DFT results

| Crystal | System | Functional | Remark | Result |
|---|---|---|---|---|
| unsupported (100) thin film of β-phase (C2/m) Ga2O3 with a thickness of 6 cation layers | indexed on a 12.2 × 3.0 × 5.8 Å cell, 2×1 cell, with 1 × (O added as a peroxide) on each face per 35 Å² cell | one-shot HSE06 on r2SCAN+rVV10 orbitals and geometries | not checked against measurements; the k-mesh can miss a band edge | E_vac − E_VBM averaged over both surfaces 7.91 eV; depth of the conduction band minimum below the vacuum level, averaged over both faces 4.51 eV; calculated VBM–CBM gap (counting any surface states) 3.40 eV |
| amorphous InGaZnO4 | In atom (bonded to 7 O; to 6 O without the defect; 2.65 Å from the defect) at interstitial H (charge -1; as a hydroxyl; nearest metals Zn at 2.5 Å, Zn at 2.6 Å, In at 2.6 Å, In at 2.8 Å and Ga at 2.9 Å) | r²SCAN | such values missed their lab check, which had only other elements; a learned potential made the glass; metals trap two of the electrons, and in HSE06 such forms are almost never as stable as charge +1; includes a lasting rearrangement of the glass | ¹¹⁵In NMR quadrupolar coupling parameter C_Q 103 MHz; electric field gradient asymmetry parameter 0.47 |